| Compound | Space group | Method | Remark | Mixing energy relative to Cs2PbO3 and K2PbO3 in the Cmcm structure [meV atom⁻¹] |
|---|---|---|---|---|
| monoclinic Cs3KPb2O6 | No. 6 | DFT (PBEsol) | doubtful: the cell and its end members may not have kept one structure | 3.940 |
| monoclinic CsK3Pb2O6 | No. 6 | SevenNet-0 (machine-learned potential) | doubtful: the cell and its end members may not have kept one structure | -3.675 |